Simulation summary

* Br2Cl4Rb2Sn (space group I4/mmm, No. 139): LDA (remark: doubtful: it includes the strain energy of another functional's geometry) alloy formation enthalpy from the Fm-3m parent compounds Rb2SnBr6 and Rb2SnCl6 4.750 meV/atom